First-principles data

## glassy Ga2O3, reaction Ga-O + H2 → Ga-H + H-O of one molecule with one Ga-O bond, lowest located in a site search for this bond type
PBE0-D3(BJ) on r2SCAN+rVV10 geometries results
remark: the same calculation in r2SCAN+rVV10 missed its lab check on reaction energies; a learned potential made the glass; the search is unsure in glasses with a metal; reducing the cations instead may be far more favourable; the attacked bond doesn't fully break
energy change on reaction, starting from the free gas and the gas-free glass (negative when favoured): -0.69 eV

## Co(EtCp)2 adsorbed on Si-terminated CoSi2(111) precovered with 16.1 Si per nm², 1.49 nm² cell
r2SCAN+rVV10//rev-vdW-DF2 results
remark: the same calculation in rev-vdW-DF2 missed its lab check on clean surfaces; includes a transfer of charge that depends on the cell, and is probably overstated; it binds differently on the clean surface
shift in adsorption energy vs. the clean surface (positive if weaker): 0.20 eV